Calculated properties

Task: estimate the r2SCAN+rVV10 result for BaNbP2O8 (C2/m) (+2.25% uniaxial strain along [100], other dimensions held).
Answer: E_strain 1.581 meV atom⁻¹ and uniaxial stress σ (positive in tension) 1.599 GPa